Computed values

## braunite (Mn7SiO12)
rVV10 results
net magnetization: 0.00 μB per atom

## A15 Cr3Si
LAK results
remark: in its own antiferromagnetic order
net magnetization: 0.00 μB per atom

## Bi3FeMo2O12 in C2/c, no. 15
r²SCAN+D3 results
remark: D3 may have made this false; in its own antiferromagnetic order
net magnetization: 0.00 μB per atom

## A15 V3Ge
AM05 results
net magnetization: 0.00 μB per atom

## Rh2VSn in I4/mmm, no. 139
OFR2 results
remark: in its own antiferromagnetic order
net magnetization: 0.00 μB per atom

## L12 FeNi3
PBE results
net magnetization: 1.21 μB per atom
observed: saturation moment per atom 1.2 μB (Cu3Au type, 0 K, ordered state)

## NaOsO3 in Pnma, no. 62
RPBE results
remark: in its own antiferromagnetic order
net magnetization: 0.00 μB per atom

## rock-salt SmTe, 4f states included as valence states
r2SCAN results
net magnetization: 2.98 μB per atom